Calculated properties

* monoclinic Pt<sub>2</sub>GeSi<sub>2</sub> [No. 11]: DFT-r2SCAN bulk resistivity times mean free path along the axis where the product is largest 29.7 ×10⁻¹⁶ Ω m²